Compound & Space group & Theory & Remark & Highest spin moment of any atom [μ_B] \\
\hline
Al1 Fe1 La2 Se6 & Fm-3m, No. 225 & HSE06 hybrid DFT & doubtful: the run may have ended in a false, metastable or unconverged electronic or spin state & 3.572 \\